Calculated properties

Task: estimate the HSE06 on r2SCAN geometries result for an O atom (bonded to 4 In; 3.38 Å from the defect) (the higher in coupling of 2 such) at interstitial H (charge +1; as a hydroxyl; nearest metals Zn at 2.4 Å, In at 2.6 Å, In at 2.7 Å, In at 3.0 Å and In at 3.1 Å) in amorphous indium-zinc oxide (5:1 In:Zn) (remark: such values missed their lab check; a learned potential made the glass; the sign means little, as η is near 1).
Answer: ¹⁷O quadrupole coupling C_Q (eQV_zz/h) 1.86 MHz

Q: What does r2SCAN give for an O atom (bonded to 3 In at 2.05 to 2.09 Å) in amorphous In2O3 (defect-free, quenched sample 6) (remark: such values missed their lab check; a learned potential made the glass)?
A: The ¹⁷O quadrupole coupling C_Q (eQV_zz/h) is 4.57 MHz and the ηQ is 0.70.

Q: What does LAK on r2SCAN geometries give for an O atom (bonded to 1 Ga and 2 Zn; 3.01 Å from the defect) at an O vacancy (charge +2; the missing O was bonded to 1 Ga and 3 Zn; nearest metals Zn at 2.3 Å, Zn at 2.5 Å, Zn at 2.6 Å, Ga at 2.8 Å and Zn at 3.2 Å) in amorphous mixed oxide of indium, gallium and zinc in the atomic proportions 1:3:6 (remark: such values missed their lab check; a learned potential made the glass; includes a lasting rearrangement of the glass)?
A: The ¹⁷O quadrupole coupling C_Q (eQV_zz/h) is 4.05 MHz.

Q: What does LAK on r2SCAN geometries give for an O atom (bonded to 4 Zn; 2.82 Å from the defect) at an O vacancy holding one H (charge +1; as H on metal; the missing O was bonded to 1 Ga and 2 Zn; nearest metals Ga at 1.7 Å, Zn at 1.9 Å, Zn at 2.1 Å, Ga at 3.2 Å and Zn at 3.2 Å) in amorphous gallium-zinc oxide (1:5 Ga:Zn) (remark: such values missed their lab check; a learned potential made the glass)?
A: The ¹⁷O quadrupole coupling C_Q (eQV_zz/h) is 3.23 MHz.

Q: What does HSE06 on r2SCAN geometries give for an O atom (bonded to 3 Ga; 2.85 Å from the defect) at an O vacancy (charge 0; the missing O was bonded to 3 Ga; nearest metals Ga at 1.4 Å, Ga at 1.6 Å, Ga at 2.0 Å, Ga at 2.8 Å and Zn at 3.1 Å) in amorphous Ga-Zn oxide (Ga:Zn = 5:1) (remark: such values missed their lab check; a learned potential made the glass)?
A: The ¹⁷O quadrupole coupling C_Q (eQV_zz/h) is 3.91 MHz.

Task: estimate the HSE06 on r2SCAN geometries result for an O atom (bonded to 3 Ga at 1.89 to 1.94 Å) in amorphous indium-gallium oxide (1:5 In:Ga) (melt-quench model no. 4, without defects) (remark: such values missed their lab check; a learned potential made the glass).
Answer: ¹⁷O quadrupole coupling C_Q (eQV_zz/h) 5.06 MHz

Q: What does HSE06 on r2SCAN geometries give for an O atom (bonded to 3 Ga; 3.18 Å from the defect) at an O vacancy (charge 0; the missing O was bonded to 2 Ga and 1 Zn; nearest metals Ga at 1.5 Å, Ga at 1.7 Å, Zn at 2.5 Å, Ga at 3.5 Å and Ga at 3.8 Å) in amorphous gallium-zinc oxide (1:1 Ga:Zn) (remark: such values missed their lab check; a learned potential made the glass; the sign means little, as η is near 1)?
A: The ¹⁷O quadrupole coupling C_Q (eQV_zz/h) is 3.64 MHz.

Q: What does HSE06 on r2SCAN geometries give for an O atom (neighbours Ga at 1.86 Å (which has 4 O), In at 2.09 Å (5 O), In at 2.22 Å (5 O); 2.57 Å from the defect) at an O vacancy (charge 0; the missing O was bonded to 3 In and 1 Ga; nearest metals Ga at 1.6 Å, In at 2.0 Å, In at 2.3 Å, In at 2.7 Å and Ga at 3.4 Å) in amorphous indium-gallium oxide (3:1 In:Ga) (remark: such values missed their lab check; a learned potential made the glass; it may ionize in a larger cell)?
A: The ¹⁷O quadrupole coupling C_Q (eQV_zz/h) is 5.43 MHz and the ηQ is 0.45.

Q: What does HSE06 on r2SCAN geometries give for an O atom (bonded to 1 In and 2 Ga at 1.85 to 2.13 Å) (the 2nd highest in coupling of 3 such) in amorphous indium-gallium oxide (1:2 In:Ga) (melt-quench model no. 8, without defects) (remark: such values missed their lab check; a learned potential made the glass)?
A: The ¹⁷O quadrupole coupling C_Q (eQV_zz/h) is 6.18 MHz.

Q: What does LAK on r2SCAN geometries give for an O atom (bonded to 3 In and 1 Zn; 3.66 Å from the defect) at an O vacancy (charge +2; the missing O was bonded to 3 In and 1 Zn; nearest metals In at 2.0 Å, Zn at 2.3 Å, In at 2.4 Å, In at 2.7 Å and In at 3.5 Å) in amorphous indium-zinc oxide (1:3 In:Zn) (remark: such values missed their lab check; a learned potential made the glass; includes a lasting rearrangement of the glass)?
A: The ¹⁷O quadrupole coupling C_Q (eQV_zz/h) is -1.85 MHz.

Task: estimate the LAK on r2SCAN geometries result for an O atom (bonded to 2 Ga; to 1 In and 2 Ga without the defect; 3.87 Å from the defect) at interstitial H (charge -1; as a hydroxyl; nearest metals Ga at 2.3 Å, Zn at 2.6 Å, Ga at 2.6 Å, In at 2.8 Å and Zn at 2.9 Å) in amorphous In-Ga-Zn oxide (In:Ga:Zn = 1:4:1) (remark: such values missed their lab check; a learned potential made the glass; metals trap two of the electrons, and in HSE06 such forms are almost never as stable as charge +1; includes a lasting rearrangement of the glass).
Answer: ¹⁷O quadrupole coupling C_Q (eQV_zz/h) 5.02 MHz

Q: What does r2SCAN give for an O atom (bonded to 1 Ga and 3 Zn; 3.38 Å from the defect) at an O vacancy (charge 0; the missing O was bonded to 3 Ga; nearest metals Ga at 1.4 Å, Ga at 1.7 Å, Ga at 2.4 Å, Zn at 3.4 Å and Zn at 3.7 Å) in amorphous gallium-zinc oxide (1:2 Ga:Zn) (remark: such values missed their lab check; a learned potential made the glass; includes a lasting rearrangement of the glass; the sign means little, as η is near 1)?
A: The ¹⁷O quadrupole coupling C_Q (eQV_zz/h) is 3.33 MHz and the ηQ is 0.98.

Q: What does HSE06 on r2SCAN geometries give for an O atom (bonded to 4 In; 3.55 Å from the defect) at an O vacancy (charge +2; the missing O was bonded to 3 In and 1 Zn; nearest metals In at 2.2 Å, In at 2.4 Å, In at 2.4 Å, Zn at 2.9 Å and Ga at 3.5 Å) in amorphous mixed oxide of indium, gallium and zinc in the atomic proportions 2:1:1 (remark: such values missed their lab check; a learned potential made the glass; includes a lasting rearrangement of the glass)?
A: The ¹⁷O quadrupole coupling C_Q (eQV_zz/h) is -2.06 MHz.

Task: estimate the r2SCAN result for an O atom (bonded to 2 In and 2 Zn at 1.97 to 2.22 Å) in amorphous mixed oxide of indium, gallium and zinc in the atomic proportions 2:1:3 (melt-quench model no. 4, without defects) (remark: such values missed their lab check; a learned potential made the glass).
Answer: ¹⁷O quadrupole coupling C_Q (eQV_zz/h) -2.15 MHz and ηQ 0.66

Q: What does r2SCAN give for an O atom (bonded to 1 In and 3 Zn at 1.95 to 2.51 Å) in amorphous indium-zinc oxide (1:2 In:Zn) (melt-quench model no. 6, without defects) (remark: such values missed their lab check; a learned potential made the glass)?
A: The ¹⁷O quadrupole coupling C_Q (eQV_zz/h) is 4.71 MHz and the ηQ is 0.20.

Task: estimate the HSE06 on r2SCAN geometries result for an O atom (bonded to 2 In, 1 Ga and 1 Zn; 2.84 Å from the defect) at an O vacancy (charge 0; the missing O was bonded to 1 In, 1 Ga and 1 Zn; nearest metals In at 1.8 Å, Ga at 2.5 Å, Zn at 2.6 Å, Zn at 2.7 Å and In at 3.3 Å) in amorphous mixed oxide of indium, gallium and zinc in the atomic proportions 3:2:1 (remark: such values missed their lab check; a learned potential made the glass; it may ionize in a larger cell).
Answer: ¹⁷O quadrupole coupling C_Q (eQV_zz/h) -4.03 MHz

Q: What does LAK on r2SCAN geometries give for an O atom (bonded to 3 Ga; 3.39 Å from the defect) at interstitial H (charge -1; as H on metal; nearest metals Ga at 1.6 Å, Ga at 1.8 Å, Ga at 2.8 Å, Ga at 2.9 Å and Ga at 3.0 Å) in amorphous Ga2O3 (remark: such values missed their lab check; a learned potential made the glass; usually not the lowest form at this charge)?
A: The ¹⁷O quadrupole coupling C_Q (eQV_zz/h) is 4.90 MHz.

Task: estimate the LAK on r2SCAN geometries result for an O atom (bonded to 1 In, 1 Ga and 1 Zn; 2.43 Å from the defect) at an O vacancy (charge +2; the missing O was bonded to 1 In, 1 Ga and 1 Zn; nearest metals Zn at 1.7 Å, Ga at 1.9 Å, In at 2.3 Å, Ga at 3.5 Å and Ga at 3.8 Å) in amorphous In-Ga-Zn oxide (In:Ga:Zn = 2:3:1) (remark: such values missed their lab check; a learned potential made the glass).
Answer: ¹⁷O quadrupole coupling C_Q (eQV_zz/h) 3.96 MHz

Task: estimate the HSE06 on r2SCAN geometries result for an O atom (bonded to 3 In; to 4 In without the defect; 3.00 Å from the defect) at an O vacancy with one H 3.9 Å away (charge -1; as H on metal; the missing O was bonded to 2 In and 1 Ga; the metals nearest to the vacant site are In at 1.6 Å, In at 2.0 Å, In at 2.9 Å, In at 3.5 Å and Ga at 3.5 Å) in amorphous InGaZnO4 of low density (5.24 g/cm³) (remark: such values missed their lab check; a learned potential made the glass; metals trap two of the electrons, and in HSE06 such forms are almost never as stable as charge +1).
Answer: ¹⁷O quadrupole coupling C_Q (eQV_zz/h) 5.86 MHz

Q: What does HSE06 on r2SCAN geometries give for an O atom (bonded to 3 In and 1 Zn; 2.95 Å from the defect) at an O vacancy with one H 2.0 Å away (charge -1; as H on metal; the missing O was bonded to 3 In and 1 Zn; the metals nearest to the vacant site are Zn at 1.5 Å, In at 2.0 Å, In at 2.3 Å, In at 2.8 Å and In at 3.0 Å) in amorphous indium-zinc oxide (1:1 In:Zn) (remark: such values missed their lab check; a learned potential made the glass; it may ionize in a larger cell; metals trap two of the electrons, and in HSE06 such forms are almost never as stable as charge +1)?
A: The ¹⁷O quadrupole coupling C_Q (eQV_zz/h) is -1.08 MHz.

Q: What does LAK on r2SCAN geometries give for an O atom (bonded to 2 In and 1 Ga; 2.63 Å from the defect) at an O vacancy with one H 3.2 Å away (charge -1; as H on metal; the missing O was bonded to 3 In and 1 Ga; the metals nearest to the vacant site are Ga at 1.7 Å, In at 1.8 Å, In at 2.5 Å, Ga at 3.6 Å and Ga at 3.7 Å) in amorphous indium-gallium oxide (1:1 In:Ga) (remark: such values missed their lab check; a learned potential made the glass; metals trap two of the electrons, and in HSE06 such forms are almost never as stable as charge +1)?
A: The ¹⁷O quadrupole coupling C_Q (eQV_zz/h) is 5.19 MHz.

Task: estimate the r2SCAN result for an O atom (bonded to 2 In and 1 Ga at 1.84 to 2.21 Å) in amorphous indium-gallium oxide (2:1 In:Ga) (melt-quench model no. 5, without defects) (remark: such values missed their lab check; a learned potential made the glass).
Answer: ¹⁷O quadrupole coupling C_Q (eQV_zz/h) 5.40 MHz and ηQ 0.23

Task: estimate the r2SCAN result for an O atom (bonded to 1 In and 3 Zn at 1.94 to 2.17 Å) in amorphous indium-zinc oxide (1:5 In:Zn) (melt-quench model no. 5, without defects) (remark: such values missed their lab check; a learned potential made the glass).
Answer: ¹⁷O quadrupole coupling C_Q (eQV_zz/h) 1.94 MHz and ηQ 0.58

Task: estimate the HSE06 on r2SCAN geometries result for an O atom (bonded to 3 In and 1 Zn; 2.52 Å from the defect) at an O vacancy holding one H (charge +1; as H on metal; the missing O was bonded to 3 In and 1 Zn; nearest metals In at 2.0 Å, Zn at 2.2 Å, In at 2.2 Å, In at 2.7 Å and Zn at 3.3 Å) in amorphous indium-zinc oxide (2:1 In:Zn) (remark: such values missed their lab check; a learned potential made the glass).
Answer: ¹⁷O quadrupole coupling C_Q (eQV_zz/h) 5.67 MHz